Formula  Space group  Theory  Mean atomic volume [A^3/atom]
B2Al4Sb3As3  P3m1  DFT (r2SCAN)  22.5